Calculated properties

crystal  space group  system  method  remark  result
HfTe2  P-3m1  sheet, 4 layers  optB88-vdW  -  density of electronic states g(E) within roughly 0.2 eV on either side of the Fermi level 0.145 states/eV per atom
Ni3Sn4  C2/m  (001) surface, 15.0 Å film  LDA  -  density of electronic states g(E) within roughly 0.2 eV on either side of the Fermi level 0.588 states/eV per atom
TaAsCl  R3m, rhombohedral  free-standing 2D crystal, thickness of 3 layers  rev-vdW-DF2  -  density of electronic states g(E) within roughly 0.2 eV on either side of the Fermi level 0.531 states/eV per atom
NbTa₂Ge₆  -  (001)-oriented slab, approximately 14 Å in thickness, {0001}-oriented in the parent hexagonal frame, titanium in place of the outermost tantalum  rev-vdW-DF2  -  density of electronic states g(E) within roughly 0.2 eV on either side of the Fermi level 0.699 states/eV per atom
Al₂CuMg  Cmcm, orthorhombic  -  LDA  -  density of electronic states g(E) within roughly 0.2 eV on either side of the Fermi level 0.278 states/eV per atom
α-MoSi₂  I4/mmm, tetragonal  (001) surface, 15.6 Å thick film  PBEsol  -  density of electronic states g(E) within roughly 0.2 eV on either side of the Fermi level 0.258 states/eV per atom
Bi₂Tl  P6/mmm, hexagonal  (112̄0) surface, 11.5 Å thick film  r2SCAN  doubtful  density of electronic states g(E) within roughly 0.2 eV on either side of the Fermi level 0.430 states/eV per atom
PbSiGe2  P3m1  (11-20) surface, 6.3 Å film  PBEsol  -  density of electronic states g(E) within roughly 0.2 eV on either side of the Fermi level 0.519 states/eV per atom
Pt₂SSeTe₂  P3m1, trigonal  free-standing 2D crystal, thickness of 2 layers  PBE+D3(BJ)  -  density of electronic states g(E) within roughly 0.2 eV on either side of the Fermi level 0.305 states/eV per atom
GaSb  P4/mmm  (110) surface, 8.7 Å film  PBE  -  density of electronic states g(E) within roughly 0.2 eV on either side of the Fermi level 0.422 states/eV per atom
Al₆NbTi  C2/m, monoclinic  (010) surface, 7.7 Å thick film  PBE  -  density of electronic states g(E) within roughly 0.2 eV on either side of the Fermi level 0.644 states/eV per atom
CuAl  -  (110)-oriented slab, about 14 Å thick, with gallium in place of the outermost aluminum  PBEsol  doubtful  density of electronic states g(E) within roughly 0.2 eV on either side of the Fermi level 0.319 states/eV per atom
FeB-type TiSi  -  -  vdW-DF-C09  -  density of electronic states g(E) within roughly 0.2 eV on either side of the Fermi level 0.310 states/eV per atom
AlAgPtCo  F4̄3m, cubic  (110) surface, 8.6 Å thick film  r2SCAN  doubtful  density of electronic states g(E) within roughly 0.2 eV on either side of the Fermi level 0.436 states/eV per atom; maximum local spin moment 1.858 μB
CuPt  C2/m, monoclinic  -  LDA  -  density of electronic states g(E) within roughly 0.2 eV on either side of the Fermi level 0.668 states/eV per atom
orthorhombic WTe₂  -  free-standing 2D crystal, thickness of 2 layers  LDA  doubtful  density of electronic states g(E) within roughly 0.2 eV on either side of the Fermi level 0.195 states/eV per atom
NiCoSi₂  P2₁, monoclinic  (001) surface, 8.9 Å thick film  vdW-DF2  -  density of electronic states g(E) within roughly 0.2 eV on either side of the Fermi level 0.492 states/eV per atom
SnTiS₂Se₂  P2/m, monoclinic  -  LDA  -  density of electronic states g(E) within roughly 0.2 eV on either side of the Fermi level 0.281 states/eV per atom
NaCl-type LaSb  -  (001) surface, 9.7 Å thick film  PBEsol  doubtful  density of electronic states g(E) within roughly 0.2 eV on either side of the Fermi level 0.100 states/eV per atom
Fe2SeTe  P4/nmm  sheet, 2 layers  PBE+D3(BJ)  -  density of electronic states g(E) within roughly 0.2 eV on either side of the Fermi level 0.659 states/eV per atom; spin polarization near E_F 22.45 %; maximum local spin moment 1.840 μB
SnHf  -  (112̄0)-oriented slab, about 8 Å thick, with rhodium in place of the outermost hafnium  LDA (VWN)  -  density of electronic states g(E) within roughly 0.2 eV on either side of the Fermi level 0.594 states/eV per atom
Ta4SeS  P4mm  sheet, 1 layer  PBE  -  density of electronic states g(E) within roughly 0.2 eV on either side of the Fermi level 0.630 states/eV per atom
TaHfSe₂Te₂  Pm, monoclinic  free-standing 2D crystal, thickness of 3 layers  rVV10  -  density of electronic states g(E) within roughly 0.2 eV on either side of the Fermi level 0.492 states/eV per atom
Nb₂CN  R3̄m, rhombohedral  (112̄0) surface, 9.4 Å thick film  PBEsol  -  density of electronic states g(E) within roughly 0.2 eV on either side of the Fermi level 0.476 states/eV per atom